[r²SCAN] Au₃RhSn₄Sr₂ (No. 115): Bader volume averaged over Sr sites = 20.1 Å3, Bader volume averaged over Rh sites = 24.0 Å3, Bader volume averaged over Au sites = 28.3 Å3, Bader volume averaged over Sn sites = 23.9 Å3
[r²SCAN] BaIr2GeP (I4mm): Bader volume averaged over Ba sites = 26.2 Å3, Bader volume averaged over Ir sites = 20.1 Å3, Bader volume averaged over Ge sites = 20.3 Å3, Bader volume averaged over P sites = 18.1 Å3